{"compound": "B20 CoSi", "space_group": "P213, no. 198", "system": "neutral V_Co, cell size N_atoms = 32", "method": "GGA-PBE", "average outward breathing displacement of the defect's nearest neighbours [Å]": -0.035, "displacement d_max of the most displaced host atom [Å]": 0.093}
{"compound": "L10 PtFe", "space_group": "P4/mmm, no. 123", "system": "neutral V_Pt, 32-atom supercell, Pt-rich conditions", "method": "rSCAN", "remark": "not the ground state; doubtful: it includes the strain energy of another functional's geometry", "E_f [eV]": 2.16}